Calculated properties

formula	symmetry	case	method	result
rhombohedral Au1 Ni1 Pd2 (10-10) surface	R-3m	thickness t = 7.9 Å	r2SCAN	E<sub>vac</sub> − E<sub>F</sub> 4.93 eV
tetragonal Mo1 O6 Ta2	P4<sub>2</sub>/mnm	-	r2SCAN	V/N 11.6 A^3/atom
TiNb2WC2	Pm	neutral W vacancy (site 2 of 2), 24-atom cell, from the pure elements	PBEsol	defect formation energy 4.68 eV
rhombohedral Al2 Fe5	R-3m	-	MEAM (force field)	compression modulus 144 GPa